Simulation summary

Calculations on the (110) face of MoNb5 (No. 123) (film thickness 4.6 Å) with PBEsol yield a WF of 4.5 eV.
Calculations on antimony replacing tantalum in a sheet of tantalum diselenide (TaSe2) (1/12 substitution) with HSE06 (remark: doubtful) yield a WF of 5.7 eV.
Calculations on the (010) face of Zr8N2O (No. 12) (film thickness 7.6 Å) with LDA yield a WF of 2.7 eV.
Calculations on the (10-10) face of Sn2Ga3PtY3 (No. 189) (film thickness 6.3 Å) with r²SCAN (remark: doubtful) yield a WF of 3.5 eV.
With LDA, we obtain for the (010) surface of Y4ZnGa3 (Imm2) (10.7 Å film) a WF of 3.5 eV.
With r²SCAN, we obtain for the (110) surface of CrFe2Al (P4/mmm) (5.9 Å film) (remark: doubtful: the run may have ended in a false, metastable or unconverged electronic or spin state) a WF of 4.3 eV.
Calculations on the (010) face of Sn4NiPd (No. 14) (film thickness 10.4 Å) with r2SCAN+rVV10 (remark: doubtful: the cells may differ in a second way, such as a distortion that only some of them made, so their differences needn't come from the stated change) yield a WF of 4.4 eV.
With PBEsol+SOC, we obtain for the (010) face of monoclinic wolframite-type copper tungstate (No. 13) (film thickness 5.5 Å) (remark: not the ground state) a WF of 6.9 eV.
Calculations on the (010) face of GaSr2SbP (No. 11) (film thickness 6.6 Å) with HSE06 yield a WF of 3.6 eV.
With BLYP, we obtain for the (0001) surface of PtCu3 (P63/mmc) (10.6 Å film) a WF of 4.8 eV.
With r²SCAN, we obtain for the (001) surface of TaW2Mo8 (C2/m) (11.9 Å film) a WF of 4.0 eV.
Calculations on a (110)-oriented slab of NbTi (~14 Å thick, outermost Nb replaced by Zn) with r²SCAN yield a WF of 3.7 eV.
With r²SCAN, we obtain for the (100) face of PtCoSr2O6 (No. 87) (film thickness 10.5 Å) (remark: doubtful) a WF of 5.3 eV.
With mBEEF, we obtain for the (110) face of AlZnSc2 (No. 123) (film thickness 7.0 Å) a WF of 4.1 eV.
Calculations on the (10-11) surface of Ag4In (R-3m) (10.3 Å film) with LDA yield a WF of 4.4 eV.
With HSE12, we obtain for the (100) face of AuPd5 (No. 12) (film thickness 6.8 Å) a WF of 5.5 eV.
Calculations on the (100) surface of Co3PdNi3 (I4mm) (5.0 Å film) with WC yield a WF of 4.7 eV.
Calculations on the (100) face of Zn5Ir2La5 (No. 12) (film thickness 11.5 Å) with PBEsol yield a WF of 2.7 eV.
Calculations on the (101) face of CrTi2 (No. 139) (film thickness 5.8 Å) with HSE06 yield a WF of 3.4 eV.
With BLYP, we obtain for the (11-20) face of diniobium carbide (Nb2C) (No. 164) (film thickness 7.8 Å) a WF of 3.2 eV.
Calculations on a (11-20)-oriented slab of Sc2SiS (~7 Å thick ({110} of the parent cubic lattice)) with HSE06 yield a WF of 4.0 eV.
Calculations on the (110) face of Zn3AuCa (No. 63) (film thickness 15.3 Å) with PBEsol yield a WF of 3.9 eV.
With HSE06, we obtain for the (100) face of Al4RhIr3 (No. 139) (film thickness 6.3 Å) a WF of 5.0 eV.
Calculations on the (10-10) surface of ScRh4Ga3 (R-3m) (6.2 Å film) with r2SCAN+SOC yield a WF of 4.2 eV.
With r²SCAN, we obtain for the (11-20) face of Co4Rh3 (No. 160) (film thickness 6.5 Å) (remark: doubtful) a WF of 4.5 eV.
Calculations on the (100) face of Cu5Pt4Ge (No. 2) (film thickness 8.5 Å) with PBEsol yield a WF of 5.0 eV.
With r2SCAN+SOC, we obtain for the (100) surface of LaRuPdSi2 (I-4m2) (12.3 Å film) a WF of 4.1 eV.
With HSE06, we obtain for the (100) face of RuCaP (No. 129) (film thickness 12.1 Å) a WF of 3.0 eV.
Calculations on the (010) face of IrYSi (No. 62) (film thickness 8.4 Å) with LDA yield a WF of 3.6 eV.
With HSE06, we obtain for a (110)-oriented slab of Pd2Sr3Ge4 (approximately 8 Å thick, indexed in the unit cell of the ordered structure) (remark: doubtful: this k-mesh is coarse for a metal) a WF of 3.4 eV.
Calculations on a (10-10)-oriented slab of Zn6Pt3Sr2 (ca. 13 Å thick, in the ordered crystal's own setting, outermost Pt sites occupied by Au) with r²SCAN yield a WF of 3.4 eV.
Calculations on the (100) face of Mo4W4Ta (No. 139) (film thickness 14.2 Å) with HSE06 yield a WF of 4.1 eV.